First-principles data

Task: estimate the r²SCAN+rVV10 shifted to the HSE06 gap result for triclinic C14H16CoO9 (P-1, No. 2).
Answer: onset of direct absorption at 1 per μm 5.15 eV, computed onset above band gap 1.47 eV, onset of direct absorption at 10 per μm 5.20 eV, direct absorption at 589 nm 0.00 per μm and efficiency of an ideal solar cell 0.5 μm thick by direct absorption 0.0 %

Task: estimate the DFT (r2SCAN) result for tetragonal SnYLa2C (P4/mmm, No. 123).
Answer: interband ε2 (0.5 eV) 6.2, interband ε2 (0.75 eV) 17, interband ε2 (1 eV) 24, interband ε2 (1.25 eV) 19, interband ε2 (1.5 eV) 13 and interband ε2 (2 eV) 14

Task: estimate the r²SCAN+U result for cubic NiPbRb2F6 (Fm-3m, No. 225).
Answer: distance to the next valence band of its spin 0.42 eV

Task: estimate the r²SCAN+U result for CoLi6Cl8 Suzuki phase.
Answer: electron density of states mass 19 m_e, effective density of conduction states at 300 K 2.1e+21 per cm³, distance to the next conduction band of its spin 0.64 eV, hole mass 2.3 m_e, hole density of states mass 3.3 m_e and effective density of valence states at 300 K 1.5e+20 per cm³

Task: estimate the r²SCAN+rVV10 result for Tl2Hg2Se2S (P-1).
Answer: energy above hull 61 meV/atom, cohesive energy 2.38 eV/atom, density 8.47 g/cm³ and formation energy with spin-orbit coupling -0.246 eV/atom

Task: estimate the DFT (r2SCAN) result for PdPtAuSn (I-4m2).
Answer: field gradient Vzz (Pd) 3.89 ×10²¹ V/m², field gradient's asymmetry (Pd) 0.00, quadrupole coupling size (Pd) 62.1 MHz, highest NQR line (Pd) 18.6 MHz, field gradient Vzz (Sn) -6.44 ×10²¹ V/m² and field gradient's asymmetry (Sn) 0.00

Task: estimate the DFT (r2SCAN) result for Zr2Ni3Si5 (Ibam).
Answer: colour CIELAB (L*) 76, colour CIELAB (a*) 2, colour CIELAB (b*) 2 and colour CIELAB (C*) 3

Task: estimate the DFT (r2SCAN) result for orthorhombic CuBi2SbS5 (Cmc21, No. 36).
Answer: mean Bader charge (Bi) 1.30 e, mean Bader charge (Cu) 0.56 e, mean Bader charge (Sb) 1.23 e and mean Bader charge (S) -0.88 e

Q: What does DFT (r2SCAN) give for monoclinic Pt4Fe3Ti2 (C2/m, No. 12)?
A: The field gradient Vzz (Ti) is 1.22 ×10²¹ V/m², the field gradient's asymmetry (Ti) is 0.08, the quadrupole coupling size (Ti) is 7.28 MHz and the highest NQR line (Ti) is 1.56 MHz.

Task: estimate the DFT (r2SCAN) result for MoSi (P4/nmm).
Answer: reflectance (450 nm) 49 %, reflectance (550 nm) 53 %, reflectance (633 nm) 55 % and reflectance (650 nm) 55 %

Q: What does DFT (r2SCAN) give for monoclinic Al4Mo3Ge2 (C2, No. 5)?
A: The unscreened plasma energy of free electrons is 2.53 eV, the least unscreened plasma energy over polarisations is 1.99 eV, the lowest plasmon is 19.66 eV, the sunlight absorbed by an opaque piece is 53 %, the daylight through a 10 nm film is 30 % and the width of hyperbolic range is 0.00 eV.

Q: What does DFT (r2SCAN) give for hexagonal ZnCuZr (P63/mmc, No. 194)?
A: The volume is 15.8 Å³ per atom.

Task: estimate the DFT (r2SCAN) result for Zr3Ni2Ru (P4/mmm).
Answer: nearest neighbours (Zr–Ni) 2.72 Å and nearest neighbours (Zr–Ru) 2.81 Å

Q: What does DFT (r2SCAN) give for La2Au4ZnGa3 (P-4m2)?
A: The states at the Fermi level per eV per atom of its element (La 5d) is 1.04, the states at the Fermi level per eV per atom of its element (La 4f) is 0.10, the states at the Fermi level per eV per atom of its element (Au 5d) is 0.11, the states at the Fermi level per eV per atom of its element (Zn 3d) is 0.009, the states at the Fermi level per eV per atom of its element (Ga 4s) is 0.037 and the states at the Fermi level per eV per atom of its element (Ga 4p) is 0.56.

Task: estimate the r²SCAN+rVV10 result for triclinic C11H8BrN3O (P-1, No. 2).
Answer: electron density of states mass 8.3 m_e, effective density of conduction states at 300 K 6e+20 per cm³, distance to the next conduction band 0.04 eV, hole mass 2.9 m_e, hole density of states mass 4.4 m_e and effective density of valence states at 300 K 2.3e+20 per cm³

Q: What does DFT (r2SCAN) give for tetragonal GaIrZr4 (I422, No. 97)?
A: The colour CIELAB (L*) is 79, the colour CIELAB (a*) is 1, the colour CIELAB (b*) is 2 and the colour CIELAB (C*) is 2.

Task: estimate the r²SCAN+rVV10 result for orthorhombic GdRb5O4 (Pmmn, No. 59).
Answer: electron mass (along a) 0.45 m_e, electron mass (along b) 0.47 m_e and electron mass (along c) 0.50 m_e

Q: What does DFT (r2SCAN) give for orthorhombic Cu10ZrLa (Pmmm, No. 47)?
A: The colour CIELAB (L*) is 79, the colour CIELAB (a*) is 3, the colour CIELAB (b*) is 5 and the colour CIELAB (C*) is 6.

Q: What does DFT (r2SCAN) give for orthorhombic lithium metaniobate (Amm2, No. 38)?
A: The distance to the next valence band is 0.00 eV.

Task: estimate the DFT (r2SCAN) result for CeFeSi (P4/nmm).
Answer: formation energy -0.47 eV per atom

Q: What does DFT (r2SCAN) give for ZnCrO4 (P21/c)?
A: The field gradient Vzz (Zn) is 3.21 ×10²¹ V/m², the field gradient's asymmetry (Zn) is 0.18, the quadrupole coupling size (Zn) is 9.46 MHz, the highest NQR line (Zn) is 2.82 MHz, the field gradient Vzz (Cr) is 2.39 ×10²¹ V/m² and the field gradient's asymmetry (Cr) is 0.89.

Task: estimate the r²SCAN+rVV10 result for monoclinic C7H9NOS (P21/c, No. 14).
Answer: field gradient Vzz (O) 14.4 ×10²¹ V/m², field gradient's asymmetry (O) 0.26, quadrupole coupling size (O) 8.89 MHz, highest NQR line (O) 2.63 MHz, field gradient Vzz (N) -7.94 ×10²¹ V/m² and field gradient's asymmetry (N) 0.57

Task: estimate the DFT (r2SCAN) result for tetragonal Sn4RhNi3Sr2 (P-4m2, No. 115).
Answer: colour CIELAB (L*) 78, colour CIELAB (a*) 1, colour CIELAB (b*) 10 and colour CIELAB (C*) 10

Q: What does DFT (r2SCAN) give for rhombohedral RhCoTe6 (R-3, No. 148)?
A: The reflectance (450 nm) is 62 %, the reflectance (550 nm) is 62 %, the reflectance (633 nm) is 61 % and the reflectance (650 nm) is 61 %.